{"compound": "gas-phase dissociative ionization e⁻ + ZnMe(dmp) → ZnMe⁺ + dmp + 2 e⁻", "system": "dmp: 3-dimethylaminopropyl", "method": "PBE0-D3(BJ)//ωB97X-D3(BJ)", "remark": "not checked against measurements", "thermochemical threshold at 0 K [eV]": 10.48}
{"compound": "gas-phase reaction AsMeCl2 → AsCl2 + Me", "method": "ωB97M-V//PBE0-D3(BJ)", "bond dissociation enthalpy, ΔH_298 [kJ/mol]": 262.9, "Gibbs free energy of reaction at 298 K and 1 bar [kJ/mol]": 216, "Gibbs free energy of reaction at 500 K and 1 bar [kJ/mol]": 184, "Gibbs free energy of reaction at 700 K and 1 bar [kJ/mol]": 153}
{"compound": "melt-quenched amorphous InGaZnO₄ (quench rate 3 K/ps)", "system": "O atom (bonded to 1 In, 1 Ga and 2 Zn; 2.99 Å from the defect) at interstitial H (charge -1; as H on metal; nearest metals Ga at 1.7 Å, Zn at 1.9 Å, Ga at 2.4 Å, Ga at 2.6 Å and Ga at 3.2 Å)", "method": "r2SCAN meta-GGA", "remark": "such values missed their lab check; a learned potential made the glass; usually not the lowest form at this charge", "C_Q (e²qQ/h) of ¹⁷O [MHz]": -1.94, "asymmetry η_Q of the quadrupole coupling tensor": 0.87}
{"compound": "anatase TiO₂:Al (2 Al replacing Ti, 1 O vacancy, 12-formula-unit cell)", "system": "single quasirandom supercell with P1 symmetry at zero stress, a ≤ b along the ideal anatase axes", "method": "DFT-LDA", "remark": "not checked against measurements", "lattice constant a [Å]": 3.680, "b-axis length [Å]": 3.795, "c lattice parameter [Å]": 9.529, "V/f.u. [Å³]": 33.27, "maximum deviation of the cell angles from 90° [°]": 0.5}
{"compound": "isolated neutral Ne–Os diatomic system", "system": "projectile: Ne, target: Os at rest, energy: lab frame, scattering: classical, potential: repulsive part, state: lowest found", "method": "scalar-relativistic r²SCAN", "remark": "not checked against measurements", "S_n at 111 eV [eV Å²]": 64.0, "S_n at 332 eV [eV Å²]": 115, "S_n at 1106 eV [eV Å²]": 202, "S_n at 3318 eV [eV Å²]": 303}
{"compound": "amorphous oxide with a metal composition of In:Ga:Zn = 1:1:2", "system": "Zn atom (bonded to 4 O; 3.95 Å from the defect) at interstitial H (charge -1; as H on metal; nearest metals In at 1.8 Å, In at 2.0 Å, In at 2.9 Å, Zn at 3.0 Å and Zn at 3.0 Å)", "method": "LAK on r²SCAN geometries", "remark": "such values missed their lab check; a learned potential made the glass; usually not the lowest form at this charge; includes a lasting rearrangement of the glass", "⁶⁷Zn NMR quadrupolar coupling parameter C_Q [MHz]": -22.7}
{"compound": "amorphous In-Ga-Zn oxide (In:Ga:Zn = 1:3:2)", "system": "O atom (bonded to 2 Ga and 2 Zn; 3.96 Å from the defect) at an O vacancy (charge 0; the missing O was bonded to 1 In, 1 Ga and 2 Zn; nearest metals Ga at 1.5 Å, Zn at 1.5 Å, Zn at 2.3 Å, In at 2.7 Å and Ga at 3.4 Å)", "method": "LAK on r²SCAN geometries", "remark": "such values missed their lab check; a learned potential made the glass", "C_Q (e²qQ/h) of ¹⁷O [MHz]": 1.33}
{"compound": "zinc-blende SiGe", "system": "S_Si, chemically ordered alloy, most stable configuration at every charge state", "method": "HSE06 hybrid DFT", "remark": "not checked against measurements", "triply degenerate eigenvalue of the elastic dipole tensor (q = +1, E_F = E_v, > 0 for dilatation of the crystal) [eV]": 2.2}
{"compound": "wurtzite GaN with 41.7% Y on the cation sublattice", "system": "fully relaxed Ga₂₈Y₂₀N₄₈ supercell, one special quasi-random structure", "method": "HSE06 hybrid DFT", "remark": "not checked against measurements", "c-axis longitudinal speed of sound under open-circuit conditions [km/s]": 6.26}
{"compound": "C54 TiSi₂ (131) twin boundary with Ti substituting for Si", "system": "solute coverage 1.37 nm⁻², axes a < b < c", "method": "r2SCAN meta-GGA", "shortest Ti–Si interatomic distance [Å]": 2.48, "shortest titanium-titanium distance [Å]": 2.75, "Bader-analysis charge state of the titanium solute (negative = electrons gained) [e]": 1.12, "additional expansion perpendicular to the boundary plane vs. the clean boundary [Å]": 0.10}
{"compound": "gas-phase reaction Se(NHMe)2 → SeH(NHMe) + HN=CH2", "method": "transition-state theory on r²SCAN-D4//PBE0-D3(BJ)", "remark": "not checked against measurements", "base-10 logarithm of the high-pressure limiting rate constant (in s⁻¹) at 200 °C": -5.9, "base-10 logarithm of the high-pressure limiting rate constant (in s⁻¹) at 300 °C": -2.5, "base-10 logarithm of the high-pressure limiting rate constant (in s⁻¹) at 400 °C": -0.1}
{"compound": "bare (111)-oriented copper surface", "system": "surface Cu atom (bonded to 9 Cu, and to Ge of the adsorbate; level with the adsorbate-free surface's top heavy atom; one of 2 alike) beside reacted GeI4 (split into GeI (on Cu) and 3 × I (on Cu)), surface coverage 1.14 nm⁻²", "method": "r²SCAN ΔSCF on r²SCAN+rVV10 geometries", "remark": "its lab check passed, but had no case like this; other products may be lower", "Fermi-referenced Cu 2p3/2 XPS binding energy calibrated to a single measured peak [eV]": 932.97, "Cu 2p3/2 core-level shift with respect to the substrate line [eV]": 0.17, "initial-state term of ΔE_B(Cu 2p3/2) relative to the substrate line [eV]": 0.16, "Cu 2p3/2 core-level shift from the substrate line (final-state part only) [eV]": 0.01}
{"compound": "Ga₂O₃ with an amorphous structure", "system": "O atom (neighbours Ga at 1.82 Å (which has 4 O), Ga at 1.88 Å (4 O), Ga at 1.98 Å (5 O); 2.35 Å from the defect) at interstitial H (charge 0; as unbonded H; nearest metals Ga at 2.4 Å, Ga at 2.7 Å, Ga at 2.8 Å, Ga at 2.9 Å and Ga at 3.0 Å)", "method": "r2SCAN meta-GGA", "remark": "a learned potential made the glass; this form is never the stable one in HSE06", "N_s↑ − N_s↓ in the atom's PAW sphere [electrons]": 0.005, "p spin population ρ_p inside the atom's PAW sphere [electrons]": 0.046}
{"compound": "reaction Rh(cyclo[CCH2CH2CHCHCH2CH2CH])(EtCp)* → Rh(EtCp)* + cyclo[CCH2CH2CHCHCH2CH2CH]* on Rh(211)", "method": "r²SCAN+rVV10//rev-vdW-DF2", "remark": "this method puts whole depositions too far uphill; the slab's lower magnetic state isn't used", "reaction energy relative to isolated adsorbed species, without coadsorbate interactions [eV]": -1.64}
{"compound": "the reaction IrCp(CO)2* + O* → Ir(cyclo[CCHCHCHCH])(CO)2* + OH* on Ir(111)", "method": "rev-vdW-DF2", "transition-state C–H bond length for the bond being broken [Å]": 1.34, "transition-state H–O distance for the bond being formed [Å]": 1.28, "modulus of the imaginary harmonic frequency of the transition structure on a rigid slab [cm^-1]": 1363, "net Bader charge of the adsorbate at the transition state [e]": -0.69, "zero-point energy contribution to the forward activation barrier [eV]": -0.14}
{"compound": "gaseous ZnMe2(py)", "system": "name: dimethyl(pyridine)zinc", "method": "ωB97M-V//ωB97X-D3(BJ)", "cation energy change on optimisation from the neutral molecule's geometry [eV]": -1.03}